Computed values

Compound, Space group, Method, Remark, Hole effective mass (harmonic mean over directions) [mₑ]
Pb2AgYS4, P2/m, LDA, doubtful, 0.355